Simulation summary

HfTa₂Si₉C₁₂ in P31m, No. 157 by PBEsol (remark: doubtful: it includes the strain energy of another functional's geometry) → excess enthalpy over a mechanical mixture of P3m1 TaSi₃C₄ and P3m1 HfSi₃C₄ 0.550 meV per atom